Simulation summary

We ran HISS on an As dangling-bond defect (two Ga back bonds) in the near-interface region of the Al<sub>2</sub>O<sub>3</sub>/GaAs(001) stack with As-terminated GaAs (0.7 Å into the GaAs from interface 1, the upper As-terminated (001) face of GaAs against Al2O3, total charge +1, reaction: As-H + H in a bond of the channel → bare As + H2) (remark: one path at one site in one model; the bonds that change differ from those named; an end point may not be fully relaxed; the path dips below its start; the reactants have a lower arrangement; not checked against measurements) and found that its initial state (IS) energy with the zero set at the noninteracting neutral dangling bond, gas-phase H<sub>2</sub> and GaAs valence-band-edge hole is -0.35 eV.